LDA predicts that Ga3In2As4Sb (Imm2) has a formation enthalpy of -0.22 eV atom⁻¹. PBEsol predicts that YScIn2N4 (I4/mmm) has a formation enthalpy of -0.83 eV atom⁻¹. RPA@r2SCAN predicts that VIrAl2 (P4/mmm) has a formation enthalpy of -0.51 eV atom⁻¹. rVV10 gives Na2Pb2S3 (C2/m) (remark: doubtful: it includes the strain energy of another functional's geometry) a formation enthalpy of -0.86 eV atom⁻¹. vdW-DF3-opt1 predicts that ScLa2Ga3 (P4/mmm) has a formation enthalpy of -0.60 eV atom⁻¹. PET-OMat-S (machine-learned potential) gives YInSc2Ga2N6 (Cm) a formation enthalpy of -0.88 eV atom⁻¹. PET-OMAD-S (machine-learned potential) predicts that TaTiSi2As2 (P4mm) has a formation enthalpy of -0.67 eV atom⁻¹. r2SCAN gives Sr2PtH4 (I4/mmm) a formation enthalpy of -0.71 eV atom⁻¹. PBEsol gives Ba2ZrMnO6 (Fm-3m) (remark: not the ground state) a formation enthalpy of -2.87 eV atom⁻¹. LDA gives MgPt2Ga (P4/mmm) a formation enthalpy of -0.79 eV atom⁻¹. r2SCAN gives Cd4SSe2Te (Amm2) a formation enthalpy of -0.70 eV atom⁻¹. PBEsol predicts that Na2YScSe4 (P2/m) has a formation enthalpy of -1.65 eV atom⁻¹. BEEF-vdW predicts that Hg5S2Te3 (R3m) (remark: doubtful: it includes the strain energy of another functional's geometry) has a formation enthalpy of 0.01 eV atom⁻¹. PET-OMAD-S (machine-learned potential) gives Cu2In (R3m) a formation enthalpy of 0.20 eV atom⁻¹. Experiment gives Cu2In (η, P63/mmc) a formation enthalpy of -24 kJ/mol, or -0.0829 eV/atom. TM predicts that Ti3Ir2PdAl3 (P-62m) has a formation enthalpy of -0.78 eV atom⁻¹. HSE06 predicts that Sn3Ge2Si7 (Cm) has a formation enthalpy of 0.12 eV atom⁻¹. r2SCAN gives CaPdRuSiGe (C2221) a formation enthalpy of -0.75 eV atom⁻¹. HSE06 predicts that NaLu2NbO6 (R3) has a formation enthalpy of -3.11 eV atom⁻¹. PET-OMat-S (machine-learned potential) gives Cu2PtNiAl2 (P4mm) a formation enthalpy of -0.30 eV atom⁻¹. PBEsol gives BaSrRhNiO6 (F-43m) a formation enthalpy of -1.63 eV atom⁻¹. PBEsol gives VMoN2 (P312) a formation enthalpy of -0.93 eV atom⁻¹. rev-vdW-DF2 predicts that ZrInAl2 (I-4m2) has a formation enthalpy of -0.36 eV atom⁻¹. LDA gives Sc2NbVO7 (Cm) (remark: doubtful: it includes the strain energy of another functional's geometry) a formation enthalpy of -3.25 eV atom⁻¹. WC predicts that TaNbMoAu (F-43m) has a formation enthalpy of 0.05 eV atom⁻¹. r2SCAN predicts that Na2SnH6 (Fm-3m) has a formation enthalpy of 0.10 eV atom⁻¹. MACE-MPA-0 (machine-learned potential) predicts that Sr2Ni4Si3Ge (Amm2) has a formation enthalpy of -0.55 eV atom⁻¹. LDA predicts that TaNbW3 (I4mm) has a formation enthalpy of -0.08 eV atom⁻¹. OFR2 predicts that RhPt (P4/mmm) has a formation enthalpy of -0.01 eV atom⁻¹. BEEF-vdW predicts that TaNi5 (P-62m) has a formation enthalpy of -0.21 eV atom⁻¹. PBEsol gives La3ZnCd (Cmcm) a formation enthalpy of -0.22 eV atom⁻¹. SevenNet-0 (machine-learned potential) gives AlSbF6 (C2/m) a formation enthalpy of -2.87 eV atom⁻¹. PET-MAD-S 1.6 (machine-learned potential) predicts that Rb2NaInICl3 (Pm) has a formation enthalpy of -1.74 eV atom⁻¹.